r²SCAN+rVV10 run on polar orthorhombic HfO2 (space group 29) with cation-site Cr at 18.8% and compensating O vacancies on 4.69% of the O sublattice, stress-free, one quasi-random Hf26Cr6O61 cell, single domain, axis 1 the long one and 3 along the polarization as counted from fluorite finished: clamped-ion piezoelectric coefficient e33 = 0.52 C m⁻², e33^int = -2.15 C m⁻², frozen-ion elastic constant C33 = 441 GPa
r²SCAN+rVV10 run on polar orthorhombic Hf0.5Zr0.5O2 (space group 29) with cation-site Tm at 18.8% and compensating O vacancies on 4.69% of the O sublattice, stress-free, one quasi-random Hf13Zr13Tm6O61 cell, single domain, axis 1 the long one and 3 along the polarization as counted from fluorite (remark: the polar phase is strongly distorted) finished: clamped-ion piezoelectric coefficient e33 = 0.41 C m⁻², e33^int = -0.90 C m⁻², frozen-ion elastic constant C33 = 425 GPa
r²SCAN+rVV10 run on polar orthorhombic Hf0.5Zr0.5O2 (space group 29) with cation-site Sc at 6.25% and compensating O vacancies on 1.56% of the O sublattice, (111) film at +2% biaxial strain, one quasi-random Hf15Zr15Sc2O63 cell, single domain, axis 1 the long one and 3 along the polarization as counted from fluorite finished: clamped-ion piezoelectric coefficient e33 = 0.58 C m⁻², e33^int = -1.81 C m⁻², frozen-ion elastic constant C33 = 419 GPa
r²SCAN+rVV10 run on polar orthorhombic (Pca21) ZrO2 with Ge on 6.25% of the cation sites, (001) film at 0% biaxial strain, one quasi-random Zr30Ge2O64 cell, single domain, axis 1 the long one and 3 along the polarization as counted from fluorite finished: clamped-ion piezoelectric coefficient e33 = 0.59 C m⁻², e33^int = -2.47 C m⁻², frozen-ion elastic constant C33 = 434 GPa
r²SCAN+rVV10 run on columnar-ordered Sc-substituted wurtzite AlN (Sc on 33.3% of cation sites, filled columns parallel to the c axis), stress-free, Al32Sc16N48 cell, single domain finished: clamped-ion piezoelectric coefficient e33 = -0.49 C m⁻², e33^int = 2.90 C m⁻², frozen-ion elastic constant C33 = 367 GPa
r²SCAN+rVV10 run on polar orthorhombic (Pca21) ZrO2 with Al on 12.5% of the cation sites and compensating vacancies on 3.12% of the O sites, with the dopants filling adjacent cation planes in turn, normal to the polar phase's b axis, stress-free, Zr28Al4O62 cell, single domain, axis 1 the long one and 3 along the polarization as counted from fluorite (remark: the polar phase is strongly distorted) finished: clamped-ion piezoelectric coefficient e33 = 0.41 C m⁻², e33^int = -1.13 C m⁻², frozen-ion elastic constant C33 = 447 GPa
r²SCAN+rVV10 run on Pca2₁ ZrO2, (111) film at -3% biaxial strain, single domain, axis 1 the long one and 3 along the polarization as counted from fluorite finished: clamped-ion piezoelectric coefficient e33 = 0.66 C m⁻², e33^int = -3.40 C m⁻², frozen-ion elastic constant C33 = 452 GPa
r²SCAN+rVV10 run on wurtzite AlN co-doped with Be (25% of cation sites) and Sn (25% of cation sites), stress-free, one quasi-random Al24Be12Sn12N48 cell, single domain finished: clamped-ion piezoelectric coefficient e33 = -0.50 C m⁻², e33^int = 2.13 C m⁻², frozen-ion elastic constant C33 = 449 GPa
r²SCAN+rVV10 run on In,Nb-codoped polar orthorhombic HfO2 (Pca2₁) with 12.5% In and 12.5% Nb on the cation sites, stress-free, one quasi-random Hf24In4Nb4O64 cell, single domain, axis 1 the long one and 3 along the polarization as counted from fluorite finished: clamped-ion piezoelectric coefficient e33 = 0.61 C m⁻², e33^int = -2.20 C m⁻², frozen-ion elastic constant C33 = 443 GPa
r²SCAN+rVV10 run on vacancy-compensated Al-doped Pca2₁ ZrO2 (Al on 6.25% of cation sites, vacancies on 1.56% of O sites) with the dopants filling adjacent cation planes normal to b in turn, stress-free, Zr30Al2O63 cell, single domain, axis 1 the long one and 3 along the polarization as counted from fluorite finished: clamped-ion piezoelectric coefficient e33 = 0.57 C m⁻², e33^int = -2.40 C m⁻², frozen-ion elastic constant C33 = 433 GPa
r²SCAN+rVV10 run on In-doped wurtzite GaN with In on 33.3% of cation sites, (0001) film at -3% biaxial strain, one quasi-random Ga32In16N48 cell, single domain finished: clamped-ion piezoelectric coefficient e33 = -0.94 C m⁻², e33^int = 1.56 C m⁻², frozen-ion elastic constant C33 = 456 GPa
r²SCAN+rVV10 run on wurtzite AlN co-doped with Be (12.5% of cation sites) and Ge (12.5% of cation sites), stress-free, one quasi-random Al36Be6Ge6N48 cell, single domain finished: clamped-ion piezoelectric coefficient e33 = -0.49 C m⁻², e33^int = 1.76 C m⁻², frozen-ion elastic constant C33 = 485 GPa
r²SCAN+rVV10 run on gadolinium- and gallium-doped Pca2_1 Hf0.5Zr0.5O2 with the two dopants on 6.25% and 6.25% of the cation sites respectively and 3.12% of the O sites vacant for charge compensation, stress-free, one quasi-random Hf14Zr14Gd2Ga2O62 cell, single domain, axis 1 the long one and 3 along the polarization as counted from fluorite finished: clamped-ion piezoelectric coefficient e33 = 0.57 C m⁻², e33^int = -2.12 C m⁻², frozen-ion elastic constant C33 = 432 GPa
r²SCAN+rVV10 run on Gd-doped wurtzite AlN with Gd on 16.7% of cation sites, (0001) film at -2% biaxial strain, one quasi-random Al40Gd8N48 cell, single domain finished: clamped-ion piezoelectric coefficient e33 = -0.64 C m⁻², e33^int = 1.83 C m⁻², frozen-ion elastic constant C33 = 439 GPa
r²SCAN+rVV10 run on wurtzite GaN co-doped with Mg (8.33% of cation sites) and Ti (8.33% of cation sites), (0001) film at -2% biaxial strain, one quasi-random Ga40Mg4Ti4N48 cell, single domain finished: clamped-ion piezoelectric coefficient e33 = -0.96 C m⁻², e33^int = 1.63 C m⁻², frozen-ion elastic constant C33 = 464 GPa
r²SCAN+rVV10 run on wurtzite AlN with Sc on 41.7% of the cation sites, (0001) film at -3% biaxial strain, one quasi-random Al28Sc20N48 cell, single domain finished: clamped-ion piezoelectric coefficient e33 = -0.73 C m⁻², e33^int = 2.36 C m⁻², frozen-ion elastic constant C33 = 380 GPa
r²SCAN+rVV10 run on polar orthorhombic (Pca21) HfO2 with Sr on 3.12% of the cation sites and compensating vacancies on 1.56% of the O sites, (001) film at +1% biaxial strain, one quasi-random Hf31SrO63 cell, single domain, axis 1 the long one and 3 along the polarization as counted from fluorite finished: clamped-ion piezoelectric coefficient e33 = 0.56 C m⁻², e33^int = -2.23 C m⁻², frozen-ion elastic constant C33 = 432 GPa
r²SCAN+rVV10 run on Ca-doped wurtzite ZnO with Ca on 25% of cation sites, stress-free, one quasi-random Zn36Ca12O48 cell, single domain finished: clamped-ion piezoelectric coefficient e33 = -0.54 C m⁻², e33^int = 2.37 C m⁻², frozen-ion elastic constant C33 = 251 GPa
r²SCAN+rVV10 run on polar orthorhombic (Pca21) ZrO2 with Gd on 12.5% of the cation sites, Ti on 6.25% of the cation sites and compensating vacancies on 3.12% of the O sites, stress-free, one quasi-random Zr26Gd4Ti2O62 cell, single domain, axis 1 the long one and 3 along the polarization as counted from fluorite (remark: the polar phase is strongly distorted) finished: clamped-ion piezoelectric coefficient e33 = 0.46 C m⁻², e33^int = -1.13 C m⁻², frozen-ion elastic constant C33 = 421 GPa
r²SCAN+rVV10 run on Pca2₁ Hf0.5Zr0.5O2 with 6.25% Sn on the cation sites, (111) film at 0% biaxial strain, one quasi-random Hf15Zr15Sn2O64 cell, single domain, axis 1 the long one and 3 along the polarization as counted from fluorite finished: clamped-ion piezoelectric coefficient e33 = 0.62 C m⁻², e33^int = -2.44 C m⁻², frozen-ion elastic constant C33 = 438 GPa
r²SCAN+rVV10 run on polar orthorhombic Hf0.5Zr0.5O2 (space group 29) with cation-site Mg at 6.25% and compensating O vacancies on 3.12% of the O sublattice, (001) film at 0% biaxial strain, one quasi-random Hf15Zr15Mg2O62 cell, single domain, axis 1 the long one and 3 along the polarization as counted from fluorite finished: clamped-ion piezoelectric coefficient e33 = 0.54 C m⁻², e33^int = -1.27 C m⁻², frozen-ion elastic constant C33 = 439 GPa
r²SCAN+rVV10 run on polar orthorhombic ZrO2 (space group 29) with cation-site In at 12.5% and compensating O vacancies on 3.12% of the O sublattice, stress-free, one quasi-random Zr28In4O62 cell, single domain, axis 1 the long one and 3 along the polarization as counted from fluorite finished: clamped-ion piezoelectric coefficient e33 = 0.53 C m⁻², e33^int = -1.95 C m⁻², frozen-ion elastic constant C33 = 408 GPa
r²SCAN+rVV10 run on wurtzite AlN with Zn on 8.33% of the cation sites and Zr on 8.33% of the cation sites, (0001) film at +3% biaxial strain, one quasi-random Al40Zn4Zr4N48 cell, single domain finished: clamped-ion piezoelectric coefficient e33 = -0.35 C m⁻², e33^int = 2.88 C m⁻², frozen-ion elastic constant C33 = 388 GPa
r²SCAN+rVV10 run on wurtzite Al0.67Sc0.33N with La on 16.7% of the cation sites, (0001) film at -1% biaxial strain, one quasi-random Al24Sc16La8N48 cell, single domain finished: clamped-ion piezoelectric coefficient e33 = -0.65 C m⁻², e33^int = 2.54 C m⁻², frozen-ion elastic constant C33 = 334 GPa